Calculated properties

We ran harmonic transition-state theory on r²SCAN+rVV10//rev-vdW-DF2 on the reaction MoO2(acac)2* → MoO2(CH3C(O)CC(CH3)O)(acac)* + H* on Mo(110) precovered with 24.0 B per nm² (1.75 nm² cell, acac: acetylacetonate) (remark: the same calculation in rev-vdW-DF2 missed its lab check on clean surfaces' barriers; a ligand has nearly left the adsorbed molecule; the barrier may be too high, as the path starts above the reactants' lowest state; the search may have missed a lower arrangement of the layer; may be too fast, as any rise to the separated fragments isn't counted) and found that its log10 of the forward rate coefficient in s⁻¹ at 200 °C is -6.3, its log10 of the forward rate coefficient in s⁻¹ at 300 °C is -2.9 and its log10 of the forward rate coefficient in s⁻¹ at 400 °C is -0.5.
We ran a mean-field microkinetic model on r²SCAN+rVV10//rev-vdW-DF2 (worse than guessing on published processes) on thermal ALD of Ru on Ru(10-11) from Ru(CH2CHCHCH2)(PhEt), then CH3OH (doses: 10 Pa for 2 s then 100 Pa for 10 s, with 5 s purges, PhEt: ethylbenzene) (remark: this model missed its lab check; the precursor already loosens a ligand as it lands; the model has no sink for the precursor's carbon, so any that stays limits growth; no growth of Ru, with solid C favoured; that may be false, as this functional puts deposition too far uphill) and found that its net Ru deposition per ALD cycle at 100 °C is 0.00 atoms/nm², its net Ru deposition per ALD cycle at 200 °C is 0.00 atoms/nm², its net Ru deposition per ALD cycle at 300 °C is 0.00 atoms/nm² and its net Ru deposition per ALD cycle at 400 °C is 0.00 atoms/nm².
We ran harmonic transition-state theory on RPBE//rev-vdW-DF2 on the surface step Si₂H₆* + F* ⟶ SiH₃SiH₂* + HF* on Mo₅Si₃(110) terminated by Si (remark: an earlier saddle may be higher; a reactant or product has no intact minimum) and found that its 300 °C reverse rate constant per site at unit coverages, log10(k/s⁻¹) is 8.0.
We ran hybrid DFT (HSE06) on a Ge dopant on a B site in zincblende BAs (lowest-energy configuration for each charge state) (remark: not checked against measurements) and found that its isotropic elastic dipole in charge state +1 with the Fermi level at the VBM (positive for lattice expansion) is 14.7 eV.
We ran DFT (r2SCAN) on an interstitial N atom in monoclinic ZrO₂ in P2₁/c, no. 14 (total magnetic moment 1 μB for q = +4 and 0 μB for q = +3, metastable configuration at q = +3) (remark: one charge is never the lowest (negative U); from an extrapolated curve; such values missed their lab check) and found that its structural relaxation energy of the q = +4 state from the atomic positions of the q = +3 state is 1.47 eV and its Huang–Rhys factor in charge state +4, starting from the geometry of charge state +3 is 28.
We ran DFT (PBEsol) on Zn2 cluster adsorbed on the bare (100) surface of distorted cubic TaN (most stable structure located, not reacted with the substrate) (remark: the same calculation in r2SCAN+rVV10 missed its lab check; a soft, vacancy-free slab, unlike the real crystal) and found that its energy gain per atom on clustering of isolated adatoms (positive if clustering is favourable) is 0.23 eV, its adatom detachment energy (one atom, final state an isolated adatom) is 0.47 eV, its energy per atom above the bulk-metal reference is 0.66 eV and its E_bind per atom, free-atom reference (positive = stable) is 0.93 eV.
We ran RPBE ΔSCF on r²SCAN+rVV10 geometries on a Cl atom (in a molecule with no bond to the surface; bonded to Si; one of 3 alike) of intact adsorbed Si(nPr)Cl3 on clean Cu(111) (coverage 1.14 × 10¹⁴ cm⁻²) (remark: not checked against measurements; at best metastable, as a reacted form is lower) and found that its core-level Cl 2p3/2 binding-energy shift (relative to Cl bonded to Si in gaseous Si(nPr)Cl3, after adding the adsorbate-free surface's work function) is -1.21 eV.
We ran CCSD(T) with measured sublimation enthalpies and rev-vdW-DF2's formation energy of the solid on the reaction TiBr4(g) + 3 SiH3CH3(g) → TiSi(s) + 2 SiBr2(g) + 3 H2(g) + 3 CH4(g) and found that its reaction enthalpy at 298 K is 1.93 eV.
When the Li–Ti complex (Li(Al)–Ti(Al)) in wurtzite AlN in P6₃mc, no. 186 (charge 0, spin 1/2, about Cs symmetry, nucleus: Ti with 4 N at 1.84 to 1.93 Å, part of the defect, 4.97 Å from the atom with the most spin) is calculated with hybrid DFT (HSE06) (remark: transition-metal guests' couplings missed their lab check), the smallest-magnitude principal value of the ⁴⁷Ti hyperfine tensor is -0.54 MHz, the principal value of A(⁴⁷Ti) with the second-largest magnitude is -0.58 MHz, the ⁴⁷Ti principal hyperfine coupling constant (largest in magnitude) is -0.86 MHz and the core-polarization contribution to the ⁴⁷Ti isotropic hyperfine coupling is 0.08 MHz.
When a C atom (in C2H7O3Sn; bonded to 3 H and O; one of 2 alike) of the adsorbed product of the step O-Sn(OMe)3* + H2O → O-Sn(OH)(OMe)2* + MeOH (earlier: Sn(OMe)4 monomer binds at O-H and loses OMe as MeOH) on InGaZnO₄ (amorphous, 6.9 surface OH per nm²) (coverage 0.86 × 10¹⁴ cm⁻²) is calculated with PBEsol ΔSCF on r²SCAN+rVV10 geometries (remark: not checked against measurements; one small patch, and a learned potential made the glass; the surface is metastable, as it has a lower form; the product may have lower forms), the core-level C 1s binding-energy shift (relative to C bonded to 3 H and O in gaseous Sn(OMe)4) is -1.21 eV.
When α-In₂Se₃-type GaInSeTe₂ monolayer, atomic planes Te/Ga/Se/In/Te from bottom to top (centred-middle-anion AbCaB stacking, both metals sixfold, clamped to the polar lattice, referenced to the polar form with its fourfold metal below) is calculated with HSE06 on r²SCAN+rVV10 geometries (remark: not checked against measurements), the energy difference ΔE with respect to the polar phase is 882.10 meV per 5-atom cell.
We ran LAK on r²SCAN geometries on an O atom (neighbours In at 2.14 Å (which has 5 O), In at 2.15 Å (3 O), Zn at 2.19 Å (5 O), In at 2.34 Å (6 O); 3.02 Å from the defect) at an O vacancy holding one H (charge 0; as H on metal; the missing O was bonded to 4 In; nearest metals In at 1.8 Å, In at 2.4 Å, In at 2.7 Å, In at 2.7 Å and Zn at 3.4 Å) in In-Zn-O in the amorphous phase (In:Zn at. ratio 5:1) (remark: not checked against measurements; a learned potential made the glass; it may ionize in a larger cell; this form is never the stable one in HSE06) and found that its Fermi contact coupling A_iso of ¹⁷O is -35.9 MHz, its ¹⁷O hyperfine coupling A_xx (smallest-magnitude principal value) is -27.5 MHz, its intermediate-magnitude principal component of the oxygen-17 hyperfine interaction is -27.8 MHz and its largest-magnitude principal value of the ¹⁷O hyperfine tensor is -52.5 MHz.
We ran r²SCAN ΔSCF on Ga on Mg's site next to N on O's site in MgO in Fm-3m (charge 0, atom: N with 1 Ga at 1.92 Å and 5 Mg at 2.09 to 2.13 Å, part of the defect) (remark: such values missed their lab check) and found that its N 1s XPS chemical shift vs. N on the O site (q = -1) is 1.38 eV, its N 1s BE shift due to initial-state effects, relative to the N-on-O defect at q = -1 is 1.52 eV and its final-state component of the N 1s CLS (vs. N_O with q = -1) is -0.14 eV.
We ran LDA on r²SCAN+rVV10 geometries on a free-standing (001) film of 6 cation layers cut from polar orthorhombic (Pca21) ZrO2 (polar axis c, 1×2 cell, with 2 × (OH⁻ added on the positive face and H⁺ added on the negative face), doped with 2 Y for Zr and 1 O vacancy per 53 Å² cell, dopants in the outermost cation layer at the polarization's positive face) (remark: not checked against measurements; includes a lasting rearrangement of the host) and found that its energy to dissolve bixbyite Y₂O₃ in the host and precipitate monoclinic ZrO₂ is -0.219 eV per Y.
We ran HSE06 on r²SCAN+rVV10 geometries on monoclinic (P21/c) ZrO2 with N on 3.12% of the anion sites and Cl on 3.12% of the anion sites (stress-free, Zr32O60N2Cl2 cell) (remark: not checked against measurements) and found that its top of the occupied states relative to that of the polar Pca2_1 phase, anion-aligned is -0.18 eV and its conduction band minimum relative to that of the polar Pca21 phase (aligned at the anions) is -0.17 eV.
When one impact of a neutral 25 eV Ar atom on Si(100)-(2×1) with 0.5 ML OH and 0.5 ML H, one of each on every dimer, OH on the same side of every dimer in the row (normal incidence, aimed 0.1 Å from the highest Si atom, on a line passing 0.97 Å from H 2.0 Å above the top and 0.73 Å from O 1.5 Å above the top, slab at 0 K, depth measured below the host's highest atom, negative above it) is calculated with r²SCAN molecular dynamics (remark: the total energy wasn't well conserved; one trajectory, not a mean), the potential energy gain after 1.2 fs is -0.01 eV, the potential energy gain after 7.1 fs is 0.12 eV, the potential energy gain after 13 fs is 1.47 eV, the potential energy gain after 20.3 fs is 6.78 eV, the potential energy gain after 21.4 fs is 7.13 eV and the potential energy gain after 29.2 fs is 3.27 eV.